Computed values

harmonic transition-state theory on optB88-vdW//rev-vdW-DF2 gives Ru(acac)2 + O → Ru(acac) + CH3C(O)2CHC(CH3)O, all adsorbed on Ru(10-11) (acac: acetylacetonate) (remark: the same calculation in rev-vdW-DF2 missed its lab check on barriers; the path may rise further; a much lower path may exist; only an estimate, as no saddle converged) a log10(kf/s⁻¹) at 200 °C, per site at unit coverages of -11.3, a log10(kf/s⁻¹) at 300 °C, per site at unit coverages of -7.1 and a log10(kf/s⁻¹) at 400 °C, per site at unit coverages of -4.2.
r2SCAN predicts that a nitrogen–selenium defect pair (NS–SeS) in molybdenite (MoS2) in P6_3/mmc, no. 194 (2H polytype, at the measured lattice, charge 0, C1 symmetry, local vibrational mode: the 2nd highest of 4) has a change in harmonic vibrational frequency on ¹⁵N labelling of the ¹⁴N atom of the defect of -17.6 cm^-1.
LAK on r2SCAN geometries predicts that an O atom (bonded to 3 In and 1 Zn; 3.38 Å from the defect) at an O vacancy (charge 0; the missing O was bonded to 1 In, 1 Ga and 1 Zn; nearest metals Zn at 1.5 Å, In at 1.6 Å, Ga at 2.6 Å, Ga at 3.3 Å and In at 3.7 Å) in amorphous InGaZnO4 quenched at 3 K/ps (remark: such values missed their lab check; a learned potential made the glass) has a ¹⁷O NMR quadrupolar coupling parameter C_Q of -2.07 MHz.
r2SCAN+rVV10 gives the etch step H2O2(g) → H2O (near the surface, with no covalent bond to it) + O (on a further Ge and its neighbour Si), with the surface's Ge-Si parted (the first reaction of H2O2 near the Si-Si back bond of (*GeH)(*Si)2SiH) on H-covered Si0.5Ge0.5(100) surface (2×1, 1 H on each dimer atom) (near the site: one Si that starts bonded to Si at 2.35, Ge at 2.38, Ge at 2.40 and Ge at 2.41 Å, 1.22 nm² cell) (remark: a structure isn't fully relaxed; one random arrangement of the alloy) a zero-point energy term ΔZPE in the reaction barrier from the adsorbed state of -0.07 eV and a ZPE(TS) − ZPE(separated reactants) of -0.04 eV.